{"compound": "AgAl5Se8", "space_group": "P-42m", "system": "electrons", "method": "HSE06 + spin-orbit coupling", "Seebeck coefficient at 600 K (doping 1e+18 per cm³) [μV/K]": -472, "Seebeck coefficient at 600 K (doping 1e+19 per cm³) [μV/K]": -289, "Seebeck coefficient at 600 K (doping 1e+20 per cm³) [μV/K]": -159, "Seebeck coefficient at 600 K (doping 1e+21 per cm³) [μV/K]": -75}
{"compound": "triclinic MoLuO4Cl", "space_group": "#2", "system": "holes", "method": "r2SCAN + spin-orbit coupling", "Seebeck coefficient at 600 K (doping 1e+18 per cm³) [μV/K]": 751, "Seebeck coefficient at 600 K (doping 1e+19 per cm³) [μV/K]": 553, "Seebeck coefficient at 600 K (doping 1e+20 per cm³) [μV/K]": 354, "Seebeck coefficient at 600 K (doping 1e+21 per cm³) [μV/K]": 148}
{"compound": "tetragonal MgC2 (magnesium acetylide)", "space_group": "#136", "system": "holes", "method": "r2SCAN + spin-orbit coupling", "Seebeck coefficient at 600 K (doping 1e+18 per cm³) [μV/K]": 802, "Seebeck coefficient at 600 K (doping 1e+19 per cm³) [μV/K]": 604, "Seebeck coefficient at 600 K (doping 1e+20 per cm³) [μV/K]": 407, "Seebeck coefficient at 600 K (doping 1e+21 per cm³) [μV/K]": 221}
{"compound": "tetragonal Hg2CuBS4", "space_group": "#82", "system": "holes", "method": "r2SCAN + spin-orbit coupling", "remark": "The undoped crystal's own electrons and holes change the coefficient by 10 μV/K or more up to 10¹⁹ per cm³ at 600 K and up to 10²⁰ at 900 K, and the second set's often at heavier doping and lower temperature too. Those values, of which some even have their sign reversed, hang on the gap, and on giving electrons and holes the same relaxation time. r2SCAN usually makes a gap too narrow. HSE06 gives these bands a gap of 1.27 eV", "Seebeck coefficient at 600 K (doping 1e+18 per cm³) [μV/K]": 131, "Seebeck coefficient at 600 K (doping 1e+19 per cm³) [μV/K]": 507, "Seebeck coefficient at 600 K (doping 1e+20 per cm³) [μV/K]": 331, "Seebeck coefficient at 600 K (doping 1e+21 per cm³) [μV/K]": 168}
{"compound": "langasite-type ZrGa5La3O14", "system": "holes", "method": "r2SCAN + spin-orbit coupling", "Seebeck coefficient at 600 K (doping 1e+18 per cm³) [μV/K]": 798, "Seebeck coefficient at 600 K (doping 1e+19 per cm³) [μV/K]": 600, "Seebeck coefficient at 600 K (doping 1e+20 per cm³) [μV/K]": 402, "Seebeck coefficient at 600 K (doping 1e+21 per cm³) [μV/K]": 203}
{"compound": "Ga8SbAs7", "space_group": "F-43m", "system": "holes", "method": "HSE06 + spin-orbit coupling", "Seebeck coefficient at 600 K (doping 1e+18 per cm³) [μV/K]": 524, "Seebeck coefficient at 600 K (doping 1e+19 per cm³) [μV/K]": 329, "Seebeck coefficient at 600 K (doping 1e+20 per cm³) [μV/K]": 158, "Seebeck coefficient at 600 K (doping 1e+21 per cm³) [μV/K]": 64}
{"compound": "monoclinic KOH (potassium hydroxide)", "space_group": "#14", "system": "holes", "method": "HSE06 + spin-orbit coupling", "Seebeck coefficient at 600 K (doping 1e+18 per cm³) [μV/K]": 735, "Seebeck coefficient at 600 K (doping 1e+19 per cm³) [μV/K]": 537, "Seebeck coefficient at 600 K (doping 1e+20 per cm³) [μV/K]": 338, "Seebeck coefficient at 600 K (doping 1e+21 per cm³) [μV/K]": 143}
{"compound": "orthorhombic CdCa2P2", "space_group": "#36", "system": "holes", "method": "HSE06 + spin-orbit coupling", "Seebeck coefficient at 600 K (doping 1e+18 per cm³) [μV/K]": 564, "Seebeck coefficient at 600 K (doping 1e+19 per cm³) [μV/K]": 369, "Seebeck coefficient at 600 K (doping 1e+20 per cm³) [μV/K]": 201, "Seebeck coefficient at 600 K (doping 1e+21 per cm³) [μV/K]": 93}
{"compound": "monoclinic V2ZrSrO8", "space_group": "#12", "system": "holes", "method": "HSE06 + spin-orbit coupling", "Seebeck coefficient at 600 K (doping 1e+18 per cm³) [μV/K]": 726, "Seebeck coefficient at 600 K (doping 1e+19 per cm³) [μV/K]": 528, "Seebeck coefficient at 600 K (doping 1e+20 per cm³) [μV/K]": 332, "Seebeck coefficient at 600 K (doping 1e+21 per cm³) [μV/K]": 155}
{"compound": "rhombohedral NdRbTe2", "space_group": "#166", "system": "electron transport", "method": "r2SCAN + spin-orbit coupling", "Seebeck coefficient at 600 K (doping 1e+18 per cm³) [μV/K]": -623, "Seebeck coefficient at 600 K (doping 1e+19 per cm³) [μV/K]": -425, "Seebeck coefficient at 600 K (doping 1e+20 per cm³) [μV/K]": -234, "Seebeck coefficient at 600 K (doping 1e+21 per cm³) [μV/K]": -85}
{"compound": "Ba2Ta6O15(TeO3)2", "space_group": "C2/m", "system": "holes", "method": "r2SCAN + spin-orbit coupling", "Seebeck coefficient at 600 K (doping 1e+18 per cm³) [μV/K]": 789, "Seebeck coefficient at 600 K (doping 1e+19 per cm³) [μV/K]": 591, "Seebeck coefficient at 600 K (doping 1e+20 per cm³) [μV/K]": 393, "Seebeck coefficient at 600 K (doping 1e+21 per cm³) [μV/K]": 197}
{"compound": "monoclinic Zn3(AsO4)2 (zinc arsenate)", "space_group": "#14", "system": "holes", "method": "HSE06 + spin-orbit coupling", "Seebeck coefficient at 600 K (doping 1e+18 per cm³) [μV/K]": 713, "Seebeck coefficient at 600 K (doping 1e+19 per cm³) [μV/K]": 514, "Seebeck coefficient at 600 K (doping 1e+20 per cm³) [μV/K]": 318, "Seebeck coefficient at 600 K (doping 1e+21 per cm³) [μV/K]": 139}
{"compound": "KPrPdO3", "space_group": "C2/m", "system": "electrons", "method": "hybrid DFT (HSE06)", "Seebeck coefficient at 600 K (doping 1e+18 per cm³) [μV/K]": -676, "Seebeck coefficient at 600 K (doping 1e+19 per cm³) [μV/K]": -478, "Seebeck coefficient at 600 K (doping 1e+20 per cm³) [μV/K]": -280, "Seebeck coefficient at 600 K (doping 1e+21 per cm³) [μV/K]": -90}
{"compound": "monoclinic Y3PO3", "space_group": "#12", "system": "electron transport", "method": "r2SCAN + spin-orbit coupling", "Seebeck coefficient at 600 K (doping 1e+18 per cm³) [μV/K]": -748, "Seebeck coefficient at 600 K (doping 1e+19 per cm³) [μV/K]": -550, "Seebeck coefficient at 600 K (doping 1e+20 per cm³) [μV/K]": -353, "Seebeck coefficient at 600 K (doping 1e+21 per cm³) [μV/K]": -167}
{"compound": "LiInO2", "space_group": "I41/amd", "system": "electrons", "method": "HSE06 + spin-orbit coupling", "Seebeck coefficient at 600 K (doping 1e+18 per cm³) [μV/K]": -431, "Seebeck coefficient at 600 K (doping 1e+19 per cm³) [μV/K]": -238, "Seebeck coefficient at 600 K (doping 1e+20 per cm³) [μV/K]": -84}
{"compound": "rhombohedral DyTlSe2", "space_group": "#166", "system": "electron transport", "method": "hybrid DFT (HSE06)", "Seebeck coefficient at 600 K (doping 1e+18 per cm³) [μV/K]": -712, "Seebeck coefficient at 600 K (doping 1e+19 per cm³) [μV/K]": -514, "Seebeck coefficient at 600 K (doping 1e+20 per cm³) [μV/K]": -319, "Seebeck coefficient at 600 K (doping 1e+21 per cm³) [μV/K]": -141}
{"compound": "monoclinic AlGaS3", "space_group": "#9", "system": "electron transport", "method": "HSE06 + spin-orbit coupling", "Seebeck coefficient at 600 K (doping 1e+18 per cm³) [μV/K]": -513, "Seebeck coefficient at 600 K (doping 1e+19 per cm³) [μV/K]": -325, "Seebeck coefficient at 600 K (doping 1e+20 per cm³) [μV/K]": -194, "Seebeck coefficient at 600 K (doping 1e+21 per cm³) [μV/K]": -118}
{"compound": "orthorhombic PbPdO2 (lead palladium oxide)", "space_group": "#74", "system": "holes", "method": "r2SCAN + spin-orbit coupling", "remark": "The undoped crystal's own electrons and holes change the coefficient by 10 μV/K or more up to 10¹⁹ per cm³ at 300 K, up to 10²⁰ at 600 K and up to 10²⁰ at 900 K, and the second set's often at heavier doping and lower temperature too. Those values hang on the overlap, and on giving electrons and holes the same relaxation time. r2SCAN can close a real gap. HSE06 gives these bands a gap of 0.94 eV", "Seebeck coefficient at 600 K (doping 1e+18 per cm³) [μV/K]": 23, "Seebeck coefficient at 600 K (doping 1e+19 per cm³) [μV/K]": 40, "Seebeck coefficient at 600 K (doping 1e+20 per cm³) [μV/K]": 98}
{"compound": "tetragonal ordered Cd0.5Zn0.5S", "space_group": "#115", "system": "electron transport", "method": "r2SCAN + spin-orbit coupling", "Seebeck coefficient at 600 K (doping 1e+18 per cm³) [μV/K]": -364, "Seebeck coefficient at 600 K (doping 1e+19 per cm³) [μV/K]": -179, "Seebeck coefficient at 600 K (doping 1e+20 per cm³) [μV/K]": -56}
{"compound": "monoclinic Zn2Sr3P4", "space_group": "#12", "system": "holes", "method": "r2SCAN + spin-orbit coupling", "remark": "The undoped crystal's own electrons and holes change the coefficient by 10 μV/K or more up to 10²⁰ per cm³ at 300 K, up to 10²⁰ at 600 K and up to 10²⁰ at 900 K, and the second set's often at heavier doping and lower temperature too. Those values, of which some even have their sign reversed, hang on the overlap, and on giving electrons and holes the same relaxation time. r2SCAN can close a real gap. HSE06 gives these bands a gap of 0.26 eV", "Seebeck coefficient at 600 K (doping 1e+18 per cm³) [μV/K]": -3, "Seebeck coefficient at 600 K (doping 1e+19 per cm³) [μV/K]": 1, "Seebeck coefficient at 600 K (doping 1e+20 per cm³) [μV/K]": 41, "Seebeck coefficient at 600 K (doping 1e+21 per cm³) [μV/K]": 26}
{"compound": "GaNaGe2O6 pyroxene", "system": "holes", "method": "HSE06 + spin-orbit coupling", "Seebeck coefficient at 600 K (doping 1e+18 per cm³) [μV/K]": 786, "Seebeck coefficient at 600 K (doping 1e+19 per cm³) [μV/K]": 588, "Seebeck coefficient at 600 K (doping 1e+20 per cm³) [μV/K]": 391, "Seebeck coefficient at 600 K (doping 1e+21 per cm³) [μV/K]": 203}
{"compound": "BaCdSbF", "space_group": "P4/nmm", "system": "electrons", "method": "r2SCAN + spin-orbit coupling", "remark": "The undoped crystal's own electrons and holes change the coefficient by 10 μV/K or more up to 10¹⁸ per cm³ at 600 K and up to 10¹⁹ at 900 K, and the second set's often at heavier doping and lower temperature too. Those values hang on the gap, and on giving electrons and holes the same relaxation time. r2SCAN usually makes a gap too narrow. HSE06 gives these bands a gap of 0.65 eV", "Seebeck coefficient at 600 K (doping 1e+18 per cm³) [μV/K]": -293, "Seebeck coefficient at 600 K (doping 1e+19 per cm³) [μV/K]": -255, "Seebeck coefficient at 600 K (doping 1e+20 per cm³) [μV/K]": -83}
{"compound": "tetragonal InBa2O3F", "space_group": "#129", "system": "electron transport", "method": "r2SCAN + spin-orbit coupling", "Seebeck coefficient at 600 K (doping 1e+18 per cm³) [μV/K]": -474, "Seebeck coefficient at 600 K (doping 1e+19 per cm³) [μV/K]": -280, "Seebeck coefficient at 600 K (doping 1e+20 per cm³) [μV/K]": -117}
{"compound": "rhombohedral BaTa2O11As2", "space_group": "#166", "system": "holes", "method": "HSE06 + spin-orbit coupling", "Seebeck coefficient at 600 K (doping 1e+18 per cm³) [μV/K]": 796, "Seebeck coefficient at 600 K (doping 1e+19 per cm³) [μV/K]": 598, "Seebeck coefficient at 600 K (doping 1e+20 per cm³) [μV/K]": 399, "Seebeck coefficient at 600 K (doping 1e+21 per cm³) [μV/K]": 201}
{"compound": "orthorhombic C5H5Cs (cesium cyclopentadienide)", "space_group": "#62", "system": "electron transport", "method": "HSE06 + spin-orbit coupling", "Seebeck coefficient at 600 K (doping 1e+18 per cm³) [μV/K]": -686, "Seebeck coefficient at 600 K (doping 1e+19 per cm³) [μV/K]": -488, "Seebeck coefficient at 600 K (doping 1e+20 per cm³) [μV/K]": -293, "Seebeck coefficient at 600 K (doping 1e+21 per cm³) [μV/K]": -118}
{"compound": "orthorhombic GaY3S6", "space_group": "#36", "system": "holes", "method": "r2SCAN + spin-orbit coupling", "Seebeck coefficient at 600 K (doping 1e+18 per cm³) [μV/K]": 691, "Seebeck coefficient at 600 K (doping 1e+19 per cm³) [μV/K]": 493, "Seebeck coefficient at 600 K (doping 1e+20 per cm³) [μV/K]": 301, "Seebeck coefficient at 600 K (doping 1e+21 per cm³) [μV/K]": 144}
{"compound": "Ir4Si5", "space_group": "P21/m", "system": "holes", "method": "r2SCAN + spin-orbit coupling", "remark": "The undoped crystal's own electrons and holes change the coefficient by 10 μV/K or more up to 10²¹ per cm³ at 300 K, up to 10²¹ at 600 K and up to 10²¹ at 900 K, and the second set's often at heavier doping and lower temperature too. Those values, of which some even have their sign reversed, hang on the overlap, and on giving electrons and holes the same relaxation time. HSE06 gives these bands no gap", "Seebeck coefficient at 600 K (doping 1e+18 per cm³) [μV/K]": -3, "Seebeck coefficient at 600 K (doping 1e+19 per cm³) [μV/K]": -3, "Seebeck coefficient at 600 K (doping 1e+20 per cm³) [μV/K]": -3, "Seebeck coefficient at 600 K (doping 1e+21 per cm³) [μV/K]": -5}
{"compound": "icosahedral boron arsenide (B6As)", "system": "holes", "method": "r2SCAN + spin-orbit coupling", "Seebeck coefficient at 600 K (doping 1e+18 per cm³) [μV/K]": 751, "Seebeck coefficient at 600 K (doping 1e+19 per cm³) [μV/K]": 553, "Seebeck coefficient at 600 K (doping 1e+20 per cm³) [μV/K]": 359, "Seebeck coefficient at 600 K (doping 1e+21 per cm³) [μV/K]": 186}
{"compound": "α-strontium pyrovanadate", "space_group": "#2", "system": "holes", "method": "HSE06 + spin-orbit coupling", "remark": "The holes are so heavy that they may hop rather than move in bands, which the calculation assumes", "Seebeck coefficient at 600 K (doping 1e+18 per cm³) [μV/K]": 824, "Seebeck coefficient at 600 K (doping 1e+19 per cm³) [μV/K]": 626, "Seebeck coefficient at 600 K (doping 1e+20 per cm³) [μV/K]": 428, "Seebeck coefficient at 600 K (doping 1e+21 per cm³) [μV/K]": 232}
{"compound": "ZrP2S6", "space_group": "P42/m", "system": "holes", "method": "r2SCAN + spin-orbit coupling", "Seebeck coefficient at 600 K (doping 1e+18 per cm³) [μV/K]": 686, "Seebeck coefficient at 600 K (doping 1e+19 per cm³) [μV/K]": 487, "Seebeck coefficient at 600 K (doping 1e+20 per cm³) [μV/K]": 289, "Seebeck coefficient at 600 K (doping 1e+21 per cm³) [μV/K]": 100}
{"compound": "monoclinic WLu2O6", "space_group": "#13", "system": "electron transport", "method": "r2SCAN + spin-orbit coupling", "remark": "The electrons are so heavy that they may hop rather than move in bands, which the calculation assumes", "Seebeck coefficient at 600 K (doping 1e+18 per cm³) [μV/K]": -782, "Seebeck coefficient at 600 K (doping 1e+19 per cm³) [μV/K]": -584, "Seebeck coefficient at 600 K (doping 1e+20 per cm³) [μV/K]": -386, "Seebeck coefficient at 600 K (doping 1e+21 per cm³) [μV/K]": -191}
{"compound": "monoclinic Rb2TeSe4", "space_group": "#12", "system": "electron transport", "method": "r2SCAN + spin-orbit coupling", "remark": "The undoped crystal's own electrons and holes change the coefficient by 10 μV/K or more up to 10¹⁸ per cm³ at 900 K, and the second set's often at heavier doping and lower temperature too. Those values hang on the gap, and on giving electrons and holes the same relaxation time. r2SCAN usually makes a gap too narrow. HSE06 gives these bands a gap of 1.62 eV", "Seebeck coefficient at 600 K (doping 1e+18 per cm³) [μV/K]": -633, "Seebeck coefficient at 600 K (doping 1e+19 per cm³) [μV/K]": -436, "Seebeck coefficient at 600 K (doping 1e+20 per cm³) [μV/K]": -244, "Seebeck coefficient at 600 K (doping 1e+21 per cm³) [μV/K]": -99}